Simulation summary

r²SCAN+D3(BJ)-ATM predicts that Ti2Nb2SeS [Imma] (+3.38% shear strain between [010] and [001]) has a density of states within about 0.4 eV of the Fermi level of 0.590 states/eV per atom, an energy relative to the unstrained cell of 1.969 meV/atom and a shear stress of 1.061 GPa.

vdW-DF-C09 predicts that rhombohedral Ba₂SrSi₆ [R-3, No. 148] has a density of states within about 0.4 eV of the Fermi level of 0.285 states/eV per atom and an energy of mixing from BaSi2 and SrSi2 in the P-3m1 structure of 4.595 meV/atom.

DFT (PBEsol) predicts that tetragonal Cu₃BiSe₄ [I-42m, No. 121] has a density of states within about 0.4 eV of the Fermi level of 0.562 states/eV per atom, a shear modulus (Hill average) of 16.58 GPa, a Young's modulus (Hill average) of 46.00 GPa, an elastic constant C11 of 83.76 GPa, an elastic constant C12 of 60.43 GPa and an elastic constant C13 of 60.25 GPa.

r2SCAN meta-GGA gives hexagonal SrMg₂Ag₃ [P6/mmm, No. 191] a density of states within about 0.4 eV of the Fermi level of 0.432 states/eV per atom.

HSE06 hybrid DFT gives rhombohedral TaRh₃ [R-3m, No. 166] a density of states within about 0.4 eV of the Fermi level of 0.362 states/eV per atom.

r2SCAN meta-GGA predicts that cubic Ag₃SbO₄ [P-43n, No. 218] (uniaxially strained by -1% along [110]) has a density of states within about 0.4 eV of the Fermi level of 0.381 states/eV per atom, an energy relative to the unstrained cell of 0.107 meV/atom and a uniaxial stress, positive in tension of -0.199 GPa.

DFT-LDA predicts that monoclinic Sn₂Se₂S [Pm, No. 6] has a density of states within about 0.4 eV of the Fermi level of 0.375 states/eV per atom and an energy of mixing from Sn2Se3 and Sn2S3 in the R-3m structure of 3.662 meV/atom.

DFT-LDA gives Sc2CoAl8 [P4/mmm] a density of states within about 0.4 eV of the Fermi level of 0.330 states/eV per atom.

TPSS predicts that tetragonal Rh₄NiPtAl₆ [I4/mmm, No. 139] has a density of states within about 0.4 eV of the Fermi level of 0.426 states/eV per atom.

r2SCAN meta-GGA predicts that trigonal NiAgBi₂ [P-3m1, No. 164] has a density of states within about 0.4 eV of the Fermi level of 0.390 states/eV per atom and a highest zone-centre vibration of the computed cell of 161.8 cm⁻¹.

DFT-LDA gives Sc2IrCu [Immm] a density of states within about 0.4 eV of the Fermi level of 0.623 states/eV per atom.

r2SCAN meta-GGA gives cubic Yb₄AgPt₃Sb₄ [P-43m, No. 215] (remark: doubtful) a density of states within about 0.4 eV of the Fermi level of 5.310 states/eV per atom.

DFT (PBEsol) predicts that orthorhombic Mg₃Sc₆Hf₂Ti [Cmmm, No. 65] (remark: doubtful: it relaxed to a cell whose proportions differ from the given one's by over 8%) has a density of states within about 0.4 eV of the Fermi level of 1.106 states/eV per atom, a shear modulus (Hill average) of 34.11 GPa, a Young's modulus (Hill average) of 86.38 GPa, a highest zone-centre vibration of the computed cell of 243.4 cm⁻¹, an energy of mixing from MgSc2Hf and MgSc2Ti in the P4/mmm structure of 4.678 meV/atom and a Poisson's ratio (Hill average) of 0.266.

LAK gives tetragonal TaVSi₂SbP [P4mm, No. 99] a density of states within about 0.4 eV of the Fermi level of 0.250 states/eV per atom.

DFT (PBEsol) predicts that cubic CdSn₃Se₄ [Pm-3m, No. 221] has a density of states within about 0.4 eV of the Fermi level of 0.175 states/eV per atom, a shear modulus (Hill average) of 26.74 GPa, a Young's modulus (Hill average) of 69.65 GPa, a highest zone-centre vibration of the computed cell of 107.8 cm⁻¹, an energy of mixing from CdSe and SnSe in the Fm-3m structure of 8.946 meV/atom and a Poisson's ratio (Hill average) of 0.302.

SCAN gives tetragonal SnMoO₄ [I4₁md, No. 109] (remark: not the ground state) a density of states within about 0.4 eV of the Fermi level of 0.153 states/eV per atom, a spin polarisation near the Fermi level of 99.55 % and a largest spin moment on one atom of 1.812 μB.

WC predicts that Ni3Sn [P63/mmc] has a density of states within about 0.4 eV of the Fermi level of 0.823 states/eV per atom.

r²SCAN+SOC predicts that orthorhombic SrMg₂InGa [Fmm2, No. 42] has a density of states within about 0.4 eV of the Fermi level of 0.465 states/eV per atom.

HSE06 hybrid DFT predicts that AlB2-type MgB₂ [P6/mmm, No. 191] has a density of states within about 0.4 eV of the Fermi level of 0.191 states/eV per atom.

rVV10 predicts that Ba2Mg2CuAg [Imma] has a density of states within about 0.4 eV of the Fermi level of 0.749 states/eV per atom.

HSE06 hybrid DFT predicts that Hf3MoSi2 [P2/m] (remark: doubtful: the average over energy may be far from the value at the Fermi level itself, and can even change the other way) has a density of states within about 0.4 eV of the Fermi level of 0.495 states/eV per atom.

DFT (PBEsol) predicts that orthorhombic V₂CrCo₆Al₃ [Immm, No. 71] has a density of states within about 0.4 eV of the Fermi level of 0.723 states/eV per atom, a spin polarisation near the Fermi level of 59.87 %, a shear modulus (Hill average) of 108.1 GPa, a Young's modulus (Hill average) of 277.8 GPa, a highest zone-centre vibration of the computed cell of 385.6 cm⁻¹ and a largest spin moment on one atom of 1.971 μB.

optPBE-vdW gives hexagonal Ta₂Ru₃VN₆ [P-6m2, No. 187] a density of states within about 0.4 eV of the Fermi level of 0.836 states/eV per atom.

DFT (PBEsol) gives orthorhombic InB₆P₇ [Imm2, No. 44] a density of states within about 0.4 eV of the Fermi level of 0.091 states/eV per atom, a shear modulus (Hill average) of 103.2 GPa, a Young's modulus (Hill average) of 249.2 GPa, a Poisson's ratio (Hill average) of 0.208, a Vickers hardness (empirical estimate) of 15.58 GPa and a longitudinal speed of sound in a polycrystal of 8.773 km/s.

AM05 predicts that monoclinic Y₆C₂NO₃ [C2/m, No. 12] has a density of states within about 0.4 eV of the Fermi level of 0.140 states/eV per atom.

DFT (PBEsol) gives orthorhombic LuHf₂Ir₃Co₃In₃ [Imm2, No. 44] (remark: not the ground state) a density of states within about 0.4 eV of the Fermi level of 0.458 states/eV per atom, a spin polarisation near the Fermi level of 29.06 %, a highest zone-centre vibration of the computed cell of 206.4 cm⁻¹, a largest spin moment on one atom of 0.784 μB and an energy of mixing from LuIrCoIn and HfIrCoIn in the F-43m structure of -11.13 meV/atom.

optB88-vdW gives trigonal ordered Hf₀.₅Zr₀.₅O [P321, No. 150] a density of states within about 0.4 eV of the Fermi level of 0.068 states/eV per atom and an energy of mixing from ZrO and HfO in the P-62m structure of 2.188 meV/atom.

SG4 gives monoclinic Ru₅PtAl₆ [C2/m, No. 12] a density of states within about 0.4 eV of the Fermi level of 0.633 states/eV per atom and an energy of mixing from RuAl and PtAl in the Pm-3m structure of -66.30 meV/atom.

DFT (PBEsol) predicts that monoclinic ordered V₅In₀.₅Ga₀.₅ [C2/m, No. 12] (-2% (100) biaxial strain) has a density of states within about 0.4 eV of the Fermi level of 0.927 states/eV per atom, an energy relative to the unstrained cell of 10.45 meV/atom and a mean in-plane stress, positive in tension of -6.250 GPa.

AM05 gives monoclinic Zr₆C₃N₂ [C2/m, No. 12] a density of states within about 0.4 eV of the Fermi level of 0.310 states/eV per atom.

SCAN predicts that Fe3N2 [I4/mmm] (+1.5% uniaxial strain along [100], other dimensions held) (remark: not the ground state; doubtful: the cells may be in different spin or electronic states, so their differences needn't come from the stated change) has a density of states within about 0.4 eV of the Fermi level of 0.720 states/eV per atom and a largest spin moment on one atom of 3.124 μB.

DFT (PBEsol) gives rhombohedral LaAl₃ [R-3m, No. 166] a density of states within about 0.4 eV of the Fermi level of 0.401 states/eV per atom.